First-principles data

With r²SCAN, we obtain for Hg1 In4 P4 S1 (space group R3m) an a-axis length of 4.176 Å, a unit-cell parameter c of 51.28 Å, a calculated density of 5.248 g cm⁻³ and an average distance from each atom to its closest neighbor of 2.523 Å. Calculations on SrMg2AuGa (space group I4mm) with r²SCAN yield an a-axis length of 4.498 Å, a unit-cell parameter c of 11.81 Å, a calculated density of 5.600 g cm⁻³ and an average distance from each atom to its closest neighbor of 2.827 Å.